Q: What does PBEsol give for a nanosheet of Ge2CO2?
A: The lowest optical phonon at the zone centre (negative if imaginary) is 166.0 cm⁻¹.

Q: What does r²SCAN give for calcium magnesium silicide (CaMgSi) (Pnma, No. 62)?
A: The lowest optical phonon at the zone centre (negative if imaginary) is 125.7 cm⁻¹.

Task: estimate the PBEsol result for a sheet of ZrSSe (+3% biaxial strain in its plane).
Answer: lowest optical phonon at the zone centre (negative if imaginary) 113.0 cm⁻¹

Q: What does PW91 give for a nanosheet of bismuth telluride (Bi2Te3) (both in-plane lattice constants changed by +2%)?
A: The lowest optical phonon at the zone centre (negative if imaginary) is 34.53 cm⁻¹.

Task: estimate the PBE+D3(BJ) result for β-InSe (P63/mmc) (+1.6% biaxial strain in the (0001) plane, other dimensions held).
Answer: lowest optical phonon at the zone centre (negative if imaginary) 14.42 cm⁻¹

Q: What does PBEsol give for magnesium indium aluminum oxide (MgInAlO4) (R3m, No. 160)?
A: The lowest optical phonon at the zone centre (negative if imaginary) is 117.6 cm⁻¹, the mean electronic relative permittivity is 3.642, the long-wavelength refractive index (mean over directions) is 1.908 and the birefringence (extraordinary less ordinary index) is -0.092.

Task: estimate the LDA result for RuCoAl2 (P4/mmm) (-2.4% biaxial strain in the (001) plane).
Answer: lowest optical phonon at the zone centre (negative if imaginary) 190.4 cm⁻¹

Q: What does PET-MAD-S 1.6 (machine-learned potential) give for indium tungsten oxide (In2WO6) (P42/mnm, No. 136) ((001)-plane biaxial strain: -1%)?
A: The lowest optical phonon at the zone centre (negative if imaginary) is 69.76 cm⁻¹.

Q: What does SevenNet-0 (machine-learned potential) give for Bi4NO4I (C2/m, No. 12)?
A: The lowest optical phonon at the zone centre (negative if imaginary) is -208.0 cm⁻¹.

Q: What does PET-MAD-S 1.6 (machine-learned potential) give for the Pt-Cu compound Pt3Cu (Pmmm, No. 47) (P = 5 GPa)?
A: The lowest optical phonon at the zone centre (negative if imaginary) is 79.26 cm⁻¹.

Task: estimate the PBEsol result for corundum-type In2O3 (R-3c) (+4.5% shear strain between [1-100] and [0001]).
Answer: lowest optical phonon at the zone centre (negative if imaginary) 119.7 cm⁻¹

Task: estimate the PET-OMAD-S (machine-learned potential) result for ordered Mo0.5W0.5O2 (Cmmm, No. 65).
Answer: lowest optical phonon at the zone centre (negative if imaginary) 134.3 cm⁻¹